Simulation summary

crystal  symmetry  case  functional  remark  top optical phonon [cm-1]
CdInGaSe2Te2  C2  -2.4% uniaxial strain along [001]  r2SCAN  without LO-TO splitting  236